DFT results

| Crystal | Symmetry | System | Method | Remark | Result |
|---|---|---|---|---|---|
| Al3N4Y | Cm | Na in an interstitial position (Na_i), ordered alloy, chemical potentials referenced to the elemental phases | rev-vdW-DF2 with HSE06 band edges | a lower state may be missing; not checked against measurements | defect formation enthalpy with the Fermi energy at midgap 1.46 eV; most stable charge state with the Fermi level at midgap 1 e |
| tetragonal rutile tin(IV) oxide | - | H in an interstitial position (H_i), chemical potentials referenced to the elemental phases | rev-vdW-DF2 with HSE06 band edges | not checked against measurements | defect formation enthalpy with the Fermi energy at midgap -1.18 eV; most stable charge state with the Fermi level at midgap 1 e |
| HfZrO4 | P21 | Ga on Hf's site, an ordered alloy, with the pure elements as reservoirs | HSE06 | a hybrid suits this metal reservoir poorly; not checked against measurements | defect formation enthalpy with the Fermi energy at midgap 6.17 eV; most stable charge state with the Fermi level at midgap -1 e; ΔEf(q = +1) with the Fermi energy at the VBM 6.59 eV; ΔEf(q = -1) with the Fermi energy at the VBM 9.04 eV |
| zinc-blende InSb | F-43m | F on Sb's site, with the pure elements as reservoirs | r2SCAN+rVV10 with HSE06 band edges | an unsure finite-size correction; not checked against measurements | defect formation enthalpy with the Fermi energy at midgap -1.58 eV; most stable charge state with the Fermi level at midgap 0.00 e |